DFT results

| formula | space group | case | method | remark | result |
|---|---|---|---|---|---|
| ZnK4As2 | R-3m | (11-20)-oriented surface, t_film = 11.4 Å | r2SCAN | - | ionisation energy 2.86 eV |
| Ca2NCl | P-3m1 | S substituting for N, 1 in 9 | LDA | doubtful | M_tot per cell 0.015 μ_B; maximum spin magnetic moment on a single atom 0.001 μ_B |